Calculated properties

* HfTiO4 in Pc, neutral Ti-on-Hf antisite, 24-atom cell, from the pure elements: SevenNet-0 (machine-learned potential) (remark: doubtful: it relaxed to a cell whose proportions differ from the given one's by over 8%) formation energy 1.66 eV
* AsGa3Sb2 in Imm2, orthorhombic, neutral native Sb interstitial (Sb(i)), 30-atom supercell, referenced to the pure elements: r2SCAN+SOC (remark: doubtful: it includes the strain energy of another functional's geometry) formation energy 3.42 eV
* Mg3O4Zn in Cmmm, orthorhombic, neutral vacant O site (Va(O)) (next to 4 Mg and 2 Zn), 32-atom supercell, referenced to the pure elements: SevenNet-l3i5 (machine-learned potential) formation energy 5.53 eV
* MnB2 (manganese diboride) in P6/mmm, hexagonal, neutral native B interstitial (B(i)), 24-atom supercell, B-rich conditions: r2SCAN (remark: doubtful: it includes the strain energy of another functional's geometry) formation energy 5.48 eV
* AgI (silver iodide) in I-4m2, tetragonal, neutral vacant Ag site (Va(Ag)), Ag-rich chemical potentials, 32 atoms per supercell, biaxial ε_∥ = +3% in (001): PBE formation energy 0.65 eV
* β-manganese dioxide, neutral vacant O site (Va(O)), 24-atom supercell, Mn-rich conditions: r2SCAN+rVV10 (remark: doubtful: it includes the strain energy of another functional's geometry) formation energy 0.17 eV
* GeSi3 in Pmm2, neutral Si interstitial, under +1% of biaxial strain in the (100) plane ({110} on the underlying cubic axes), 32-atom cell, Si-rich: r2SCAN (remark: doubtful: it includes the strain energy of another functional's geometry) formation energy 4.39 eV
* COSc2 in P-6m2, hexagonal, neutral vacant Sc site (Va(Sc)) (next to 2 C and 3 O), 32-atom supercell, referenced to the pure elements: PET-OMAD-S (machine-learned potential) formation energy 5.66 eV
* Ge13Si3 in Cm, monoclinic, neutral vacant Si site (Va(Si)) (site 3 of 3), 32-atom supercell, Ge-rich conditions: PET-OMAD-S (machine-learned potential) formation energy 2.18 eV
* MgCu2-type Fe2Zr, neutral Fe on the Zr site (Fe(Zr)), 24-atom supercell, Fe-rich conditions: PBE formation energy 0.11 eV
* NaSn2 in C2/m, monoclinic, neutral vacant Sn site (Va(Sn)) (site 5 of 5), 24-atom supercell, Na-rich conditions: PBEsol formation energy 0.95 eV
* RuCoNi2Ge4 in Pm, neutral Co vacancy (site 1 of 2), 32-atom cell, from the pure elements: PBEsol formation energy 0.89 eV
* AlGa2P3 in P-1, triclinic, neutral native Al interstitial (Al(i)), 24-atom supercell, referenced to the pure elements: PBEsol (remark: doubtful: it includes the strain energy of another functional's geometry) formation energy 1.57 eV
* HfZrO4 in Pc, neutral O vacancy (site 4 of 4), 24-atom cell, from the pure elements: PBE (remark: doubtful: it includes the strain energy of another functional's geometry) formation energy 5.83 eV
* TiSiO4 (titanium orthosilicate) in Cmmm, orthorhombic, neutral vacant Si site (Va(Si)), -2% biaxial strain in the (001) plane of the ordered structure, 24-atom supercell, referenced to the pure elements: PET-OMat-S+D3(BJ) (machine-learned potential) formation energy 13.04 eV
* CGe2Si3 in Cm, monoclinic, neutral vacant Si site (Va(Si)) (site 3 of 6), 36-atom supercell, referenced to the pure elements: PET-OMat-S (machine-learned potential) formation energy 1.27 eV
* MgZn3O4 in I-42m, neutral O vacancy, 32-atom cell, from the pure elements: SevenNet-l3i5 (machine-learned potential) formation energy 4.50 eV
* AgHf2IrSn2 in R3m, rhombohedral, neutral native Hf interstitial (Hf(i)), 24-atom supercell, referenced to the pure elements: LDA formation energy 1.92 eV
* zinc blende ZnS in F-43m, cubic, neutral interstitial H (H(i)), 32-atom supercell, referenced to the pure elements: SevenNet-0 (machine-learned potential) formation energy 1.15 eV
* cubic perovskite strontium chromite in Pm-3m, cubic, neutral vacant Cr site (Va(Cr)), 40-atom supercell, referenced to the pure elements: PBE formation energy 5.02 eV
* MoS4Te4W3 in Pm, monoclinic, neutral vacant W site (Va(W)) (next to 2 Mo, 1 S and 5 Te), 24-atom supercell, referenced to the pure elements: PBE (remark: doubtful: it includes the strain energy of another functional's geometry) formation energy 1.56 eV
* GeMoSi5W2 in Cm, monoclinic, neutral Ge on the Si site (Ge(Si)) (next to 1 Mo, 5 Si and 4 W), 27-atom supercell, referenced to the pure elements: r2SCAN+SOC (remark: doubtful: it includes the strain energy of another functional's geometry) formation energy 0.73 eV
* Al2GaIn3N6 in P3m1, trigonal, neutral Al on the In site (Al(In)) (site 2 of 3), 36-atom supercell, referenced to the pure elements: PBEsol formation energy -3.24 eV
* MgTiO3 (magnesium titanate) in C2/m, monoclinic, neutral vacant O site (Va(O)) (5-fold site), 30-atom supercell, referenced to the pure elements: PBEsol formation energy 6.03 eV